Q: What does ωB97M-V//ωB97X-D3(BJ) give for the gas-phase dissociation Ta(NtBu)(NEt2)2⁻ → Ta(NtBu)(NEt2)⁻ + NEt2 (remark: not checked against measurements)?
A: The dissociation energy at 0 K is 3.77 eV.

Q: What does ωB97M-V//ωB97X-D3(BJ) give for formation of the NiCl2⁻ product ion from gas-phase NiCl2(PH3)⁻ by PH3 loss (remark: not checked against measurements)?
A: The dissociation energy at 0 K is 0.34 eV.

Task: estimate the ωB97M-V//ωB97X-D3(BJ) result for the dissociation of gas-phase GeH(OH)⁺ into Ge(OH)⁺ and H (remark: not checked against measurements).
Answer: dissociation energy at 0 K 0.60 eV

Task: estimate the ωB97M-V//ωB97X-D3(BJ) result for the gas-phase dissociation SnMe3Ph⁻ → SnMe3 + Ph⁻ (remark: not checked against measurements; the ion is at best metastable).
Answer: dissociation energy at 0 K 1.70 eV

Task: estimate the ωB97M-V//ωB97X-D3(BJ) result for the gas-phase dissociation AlMeCl⁻ → AlCl + CH3⁻ (remark: not checked against measurements).
Answer: dissociation energy at 0 K 2.86 eV

Task: estimate the ωB97M-V//ωB97X-D3(BJ) result for the gas-phase dissociation VS⁺ → V + S⁺ (remark: not checked against measurements; spin-contaminated; a ground state's spin is unsure).
Answer: dissociation energy at 0 K 6.94 eV

Q: What does ωB97M-V//ωB97X-D3(BJ) give for the fragmentation pathway [SnH(NH2)2]⁺ → Sn(NH2)2 + [H]⁺ (gas phase) (remark: not checked against measurements)?
A: The dissociation energy at 0 K is 7.89 eV.

Task: estimate the ωB97M-V//ωB97X-D3(BJ) result for formation of the FeCl2⁻ product ion from gas-phase FeCl2(CO)⁻ by CO loss (remark: not checked against measurements).
Answer: dissociation energy at 0 K 0.60 eV

Task: estimate the ωB97M-V//ωB97X-D3(BJ) result for the gas-phase formation of H⁻ and CHF2CF2CHF from the loosely held adduct CHF2CF2CH2F⁻ (parent molecule: 1,1,2,2,3-pentafluoropropane) (remark: not checked against measurements; the ion is at best metastable).
Answer: dissociation energy at 0 K 3.49 eV

Task: estimate the ωB97M-V//ωB97X-D3(BJ) result for gas-phase bond cleavage in SeOBr2⁻ yielding SeOBr + Br⁻ (remark: not checked against measurements).
Answer: dissociation energy at 0 K 1.28 eV

Task: estimate the ωB97M-V//ωB97X-D3(BJ) result for the gas-phase dissociation In(C5Me5)Me2⁻ (rearranged) → InMe2 + C5Me5⁻ (remark: not checked against measurements).
Answer: dissociation energy at 0 K 1.53 eV

Task: estimate the ωB97M-V//ωB97X-D3(BJ) result for the dissociation of gas-phase SnF2(NH2)2⁺ into SnF(NH2)2⁺ and F (remark: not checked against measurements).
Answer: dissociation energy at 0 K 2.75 eV

Q: What does ωB97M-V//ωB97X-D3(BJ) give for the gas-phase dissociation SiMe(OH)2⁻ → Si(OH)2 + CH3⁻ (remark: not checked against measurements)?
A: The dissociation energy at 0 K is 2.67 eV.

Q: What does ωB97M-V//ωB97X-D3(BJ) give for the gas-phase dissociation CH2=CF⁻ → CH2C⁻ + F (parent molecule: 1-fluorovinyl radical) (remark: not checked against measurements)?
A: The dissociation energy at 0 K is 4.95 eV.

Q: What does ωB97M-V//ωB97X-D3(BJ) give for the gas-phase dissociation BCl3(thf)⁺ → BCl3⁺ + THF (thf: tetrahydrofuran) (remark: not checked against measurements)?
A: The dissociation energy at 0 K is 2.57 eV.

Task: estimate the ωB97M-V//ωB97X-D3(BJ) result for the unimolecular gas-phase decomposition of the rearranged CH2CHO monocation to C2H3 + O⁺ (parent molecule: vinoxy radical) (remark: not checked against measurements; unsure, as CCSD(T) disagrees).
Answer: dissociation energy at 0 K 10.26 eV

Q: What does ωB97M-V//ωB97X-D3(BJ) give for the gas-phase dissociation TaF4(NHMe)⁺ → TaF4 + NHMe⁺ (rearranged) (remark: not checked against measurements)?
A: The dissociation energy at 0 K is 0.63 eV.

Q: What does ωB97M-V//ωB97X-D3(BJ) give for the gas-phase dissociation GaFI2⁻ → GaI2 + F⁻ (remark: not checked against measurements)?
A: The dissociation energy at 0 K is 3.75 eV.

Q: What does ωB97M-V//ωB97X-D3(BJ) give for the gas-phase dissociation (SiMe2OMe)2O⁻ (in loosely held pieces) → CH3Si(O)(CH3)OCH3 + SiMe2(OMe)⁻ (parent molecule: 1,3-dimethoxytetramethyldisiloxane) (remark: not checked against measurements; the ion is at best metastable)?
A: The dissociation energy at 0 K is 4.66 eV.

Q: What does ωB97M-V//ωB97X-D3(BJ) give for the gas-phase dissociation c-C4F6⁺ → C4F5 (SMILES F[C]1C(F)=C(F)C1(F)F) + F⁺ (parent molecule: hexafluorocyclobutene) (remark: not checked against measurements)?
A: The dissociation energy at 0 K is 11.49 eV.

Q: What does ωB97M-V//ωB97X-D3(BJ) give for the gas-phase dissociation C2F5Br⁺ → CF3CFBr⁺ + F (parent molecule: bromopentafluoroethane) (remark: not checked against measurements)?
A: The dissociation energy at 0 K is 2.49 eV.

Task: estimate the ωB97M-V//ωB97X-D3(BJ) result for the breakup of the free InI⁺ molecular ion into atomic indium and I⁺ (remark: not checked against measurements; the ion may have a lower form).
Answer: dissociation energy at 0 K 4.68 eV

Q: What does ωB97M-V//ωB97X-D3(BJ) give for the gas-phase dissociation AlH2Cl⁺ → AlH2 + Cl⁺ (remark: not checked against measurements)?
A: The dissociation energy at 0 K is 7.47 eV.

Q: What does ωB97M-V//ωB97X-D3(BJ) give for the dissociation of TeO2F2⁻ into TeO2F⁻ and F in the gas phase (remark: not checked against measurements)?
A: The dissociation energy at 0 K is 2.39 eV.